- CCuNb2 MAX phase: DFT-r2SCAN CIELAB lightness L* 75, CIELAB red-green coordinate a* 4, CIE 1976 b* coordinate 2, CIELAB chroma C* 4
- Hf2CoZn (P4/mmm): DFT-r2SCAN reflectance dip wavelength 400 nm, reflectance at the dip 45 %